First-principles data

InOSr3 [#221], Sn replacing In, 1/7 substitution by r2SCAN meta-GGA -> a-axis length 5.192 Å, mean distance between the dopant and its 12 nearest neighbours 3.650 Å, relative variation of the volume per atom -0.493 %
MnCoP6 [C2/m], neutral P-on-Co antisite, 32-atom cell, from the pure elements by DFT (PBEsol) -> ΔE_f 1.79 eV
ordered Ba0.5Sr0.5 [#141], (001) facet, 9.6 Å thick film by HSE06 hybrid DFT -> electron work function 2.45 eV
Al3Mg2Rh [#166] by HSE06 hybrid DFT -> single-crystal elastic constant C33 230.2 GPa, single-crystal elastic constant C44 71.48 GPa, Voigt-Reuss-Hill Poisson ratio ν_VRH 0.236
BiCaClO2 [#11], (010) facet, 10.2 Å thick film by DFT (PBEsol) -> VBM depth below vacuum 5.47 eV
N8Nb3TiZr3 [#166], neutral N vacancy (6-fold site), 30 atoms per supercell, pure elements as reference by r2SCAN meta-GGA -> ΔE_f 2.82 eV
CSY2 [#194] by DFT (PBEsol) -> ΔE_f -1.35 eV per atom
CaHf2N4Sc [#74], (110) facet, 11.4 Å thick film by MS0 -> electron work function 1.81 eV
ZnAl2SeTe3 [P1] by HSE06 hybrid DFT -> a-axis length 5.945 Å, cell parameter along the b axis 5.959 Å, c lattice constant 7.136 Å
Ni3Sb2Sn2 [#8] by DFT (PBEsol) -> atomic volume 17.8 A^3/atom
AgCu2MnSe4 [#121], Ni replacing Mn, 1/4 substitution by r2SCAN meta-GGA -> electronic DOS in a window of about ±0.4 eV centered on the Fermi energy 0.637 states/eV per atom, degree of spin polarisation around E_F 24.61 %, total spin magnetic moment of the cell 7.941 Bohr magnetons, max. atomic spin moment m_s 3.857 Bohr magnetons
Au2Nb [#191], Fe replacing Au, 1/18 substitution by DFT (PBEsol) -> substitution energy E_sub 0.68 eV
InSbS4 [P2/m], sheet, 3 layers by HSE06 hybrid DFT -> calculated bandgap 1.15 eV
La5NS4 [#166], (010) facet, 7.9 Å thick film by BLYP (remark: doubtful: it includes the strain energy of another functional's geometry) -> surface formation energy 0.83 J/m²
AlHSiSr, film with its surfaces parallel to the (11-20) planes, slab thickness of about 8 Å by rev-vdW-DF2 -> electron affinity 3.75 eV
KCrS2 [R3m], neutral O interstitial, 28-atom cell by B3PW91 -> calculated largest gap near E_F 2.768 eV, calculated E_LUMO − E_HOMO 2.768 eV, total spin magnetic moment of the cell 21 Bohr magnetons, max. atomic spin moment m_s 3.078 Bohr magnetons